Computed values

HSE06 on r2SCAN geometries gives an O atom (bonded to 4 In; 3.13 Å from the defect) at an O vacancy (charge 0; the missing O was bonded to 4 In; nearest metals In at 1.4 Å, In at 2.0 Å, In at 2.4 Å, In at 2.5 Å and Zn at 3.3 Å) in amorphous indium-zinc oxide (1:1 In:Zn) (remark: such values missed their lab check; a learned potential made the glass) a ¹⁷O quadrupolar coupling constant C_Q of -1.09 MHz.
HSE06 on r2SCAN geometries predicts that an O atom (bonded to 2 In and 1 Zn; 3.79 Å from the defect) at interstitial H (charge -1; as a hydroxyl; nearest metals In at 2.4 Å, In at 2.5 Å, In at 2.6 Å, Zn at 2.6 Å and In at 2.9 Å) in amorphous In-Zn oxide (In:Zn = 2:1) (remark: such values missed their lab check; a learned potential made the glass; the structure isn't a minimum in HSE06; it may ionize in a larger cell; metals trap two of the electrons, and in HSE06 such forms are almost never as stable as charge +1; includes a lasting rearrangement of the glass) has a ¹⁷O quadrupolar coupling constant C_Q of 4.90 MHz.
DFT (r2SCAN) gives an O atom (neighbours Ga at 1.95 Å (which has 4 O), Ga at 1.99 Å (4 O), Zn at 2.11 Å (5 O), In at 2.33 Å (5 O); 1.64 Å from the defect) at an O vacancy (charge +2; the missing O was bonded to 2 In, 1 Ga and 1 Zn; nearest metals Ga at 1.6 Å, Zn at 1.9 Å, In at 2.5 Å, In at 2.7 Å and In at 3.3 Å) in In-Ga-Zn oxide (amorphous, 2:1:2 metal atomic ratio) (remark: such values missed their lab check; a learned potential made the glass; includes a lasting rearrangement of the glass) a ¹⁷O quadrupolar coupling constant C_Q of -5.30 MHz and an asymmetry parameter η of the electric field gradient tensor of 0.55.
DFT (r2SCAN) gives an O atom (bonded to 4 In; 3.19 Å from the defect) at interstitial H (charge +1; as a hydroxyl; nearest metals In at 2.6 Å, In at 2.7 Å, In at 2.8 Å, In at 2.9 Å and In at 3.1 Å) in amorphous indium-zinc oxide (5:1 In:Zn) (remark: such values missed their lab check; a learned potential made the glass) a ¹⁷O quadrupolar coupling constant C_Q of 2.24 MHz and an asymmetry parameter η of the electric field gradient tensor of 0.60.